Calculated properties

compound, symmetry, theory, result
TiNi2Cu, Pmmn, r2SCAN meta-GGA, optical reflectivity R at 450 nm 55 %; optical reflectivity R at 550 nm 58 %; optical reflectivity R at 633 nm 59 %; optical reflectivity R at 650 nm 58 %
monoclinic K4Nb2O7, C2/m, r2SCAN shifted to the HSE06 gap, static index of refraction (electronic only) 1.70; high-frequency relative permittivity 2.89; index of refraction at 589 nm 1.73; static electronic birefringence 0.087; birefringence at 589 nm 0.092; Abbe no. 38